Task: estimate the MACE-MPA-0 (machine-learned potential) result for neutral interstitial gallium (Ga<sub>i</sub>) in In<sub>4</sub>Ga<sub>2</sub>N<sub>5</sub>As (P1) (24-atom cell, chemical potentials of the pure elements) (remark: doubtful: a label or description may not fit the structure that was computed).
Answer: E<sub>f</sub> 2.36 eV

Q: What does HISS+SOC give for a two-dimensional (2D) nanosheet of ordered InSe<sub>0.75</sub>S<sub>0.25</sub> (remark: doubtful)?
A: The conduction band minimum below the vacuum level is 4.16 eV.

Task: estimate the r2SCAN result for a neutral selenium antisite on the lead site (Se<sub>Pb</sub>) (next to 4 S and 2 Se) in ordered PbS<sub>0.75</sub>Se<sub>0.25</sub> (Fmm2) (32-atom supercell).
Answer: calculated largest gap near E<sub>F</sub> 0.238 eV and calculated occupied-unoccupied gap 0.238 eV

Task: estimate the r2SCAN result for tin incorporated on the iridium sublattice (Sn<sub>Ir</sub>) in NaMgIrH<sub>6</sub> (F-43m) (1/4 substitution).
Answer: substitution energy E<sub>sub</sub> 6.78 eV

Task: estimate the r2SCAN result for the (110) surface of Fe4Co3Pd (I41/amd) (6.1 Å film).
Answer: magnetic moment per atom 2.22 μB/atom

Q: What does mBEEF give for a GeSi<sub>5</sub>(010) slab (P2<sub>1</sub>/m) (5.8 Å layer with hydrogen surface passivation) (remark: doubtful: it includes the strain energy of another functional's geometry)?
A: The surface energy referenced to the bulk and molecular H<sub>2</sub> is 0.083 J/m².

Q: What does HSE06 give for a Fe<sub>4</sub>IrAl<sub>5</sub>(110) slab (P4/mmm) (4.1 Å slab) (remark: doubtful)?
A: The near-E<sub>F</sub> spin polarization is 62.55 %.

Q: What does HSE06 give for Ga<sub>4</sub>As<sub>3</sub>Bi (P-43m)?
A: The ΔH<sub>f</sub> is -0.31 eV atom⁻¹.

Q: What does PBEsol give for an YRu<sub>4</sub>Sn<sub>6</sub>(001) slab (I-42m) (9.8 Å slab)?
A: The calculated band gap is 0.00 eV.

Q: What does revPBE0 give for Cd substituting for Na in NaMgSb (P4/nmm) (6.25% Cd)?
A: The largest local magnetic moment (spin contribution) is 0.191 Bohr magnetons.

Q: What does LDA give for a sheet of In2TeSe (Cm) (2 layers) (remark: doubtful)?
A: The E<sub>vac</sub> − E<sub>VBM</sub> is 5.18 eV.

Task: estimate the r2SCAN result for HfZr<sub>4</sub>BN<sub>4</sub> (Cm).
Answer: V/N 12.4 Å^3/atom

Q: What does TM give for a Sr<sub>2</sub>In<sub>3</sub>Bi<sub>2</sub>(100) slab (C2/m) (11.2 Å slab) (remark: doubtful: it includes the strain energy of another functional's geometry)?
A: The surface energy σ is 0.55 J/m².

Q: What does PBEsol give for stannite Cu<sub>2</sub>CdSiTe<sub>4</sub>?
A: The cell parameter a is 6.090 Å, the cell parameter along the c axis is 11.76 Å, the density is 5.922 g/cm3, the mean distance to the closest neighbouring atom is 2.578 Å and the minimum interatomic distance is 2.543 Å.
In the lab, Cu2CdSiTe4 (I-42m) shows a = 6.12, c = 11.79 Å (tetragonal) and a density of 5.86 g/cm³ (stannite, 300 K, X-ray).

Task: estimate the r2SCAN result for a MnAu<sub>4</sub>Ag(101) slab (P4/mmm) (12.5 Å slab) (remark: not the ground state).
Answer: N(E) within ~0.2 eV of E<sub>F</sub> 0.312 states/eV per atom and largest local magnetic moment (spin contribution) 4.377 Bohr magnetons

Task: estimate the HSE06 result for a neutral gallium-site vacancy (V<sub>Ga</sub>) in Co<sub>2</sub>Ga<sub>2</sub>Sn (P-3m1) (30-atom supercell) (remark: doubtful).
Answer: total spin magnetic moment of the cell 14.13 Bohr magnetons and largest local magnetic moment (spin contribution) 1.642 Bohr magnetons

Task: estimate the N12-SX result for a two-dimensional (2D) nanosheet of ordered MoS<sub>1.5</sub>Te<sub>0.5</sub> (P2/m) (3 layers thick).
Answer: calculated smallest direct gap 1.846 eV

Q: What does r2SCAN give for Ag3Al5 (P4mm)?
A: The N(E) within ~0.4 eV of E<sub>F</sub> is 0.289 states/eV per atom.

Q: What does SevenNet-0 (machine-learned potential) give for a Ca<sub>2</sub>Pd<sub>6</sub>As<sub>3</sub>(10-10) slab (P-62m) (6.3 Å slab)?
A: The surface energy σ is 0.75 J/m².

Q: What does MS-B86bl give for a neutral platinum antisite on the palladium site (Pt<sub>Pd</sub>) (site 2 of 5) in PtPd<sub>12</sub>Bi<sub>3</sub> (P4/mmm) (32-atom cell, chemical potentials of the pure elements) (remark: doubtful: it includes the strain energy of another functional's geometry)?
A: The E<sub>f</sub> is 0.32 eV.

Task: estimate the r2SCAN result for W<sub>2</sub>Nb<sub>2</sub>V<sub>3</sub>CrC<sub>6</sub> (Pm).
Answer: ΔH<sub>f</sub> -0.37 eV atom⁻¹

Task: estimate the SevenNet-l3i5 (machine-learned potential) result for a two-dimensional (2D) nanosheet of NbF<sub>4</sub> (I4/mmm) (1-layer slab) (remark: doubtful: it includes the strain energy of another functional's geometry).
Answer: ΔH<sub>f</sub> -2.82 eV atom⁻¹

Task: estimate the PBEsol result for Zr<sub>4</sub>Ru (I4/m).
Answer: N(E) within ~0.4 eV of E<sub>F</sub> 1.062 states/eV per atom

Task: estimate the HSE12 result for sulfur incorporated on the oxygen sublattice (S<sub>O</sub>) (site 4 of 6) in ordered Al<sub>2</sub>Ge<sub>0.5</sub>Si<sub>0.5</sub>O<sub>5</sub> (Amm2) (1/30 substitution) (remark: doubtful: the cell isn't fully relaxed).
Answer: calculated largest gap near E<sub>F</sub> 4.943 eV and calculated occupied-unoccupied gap 4.943 eV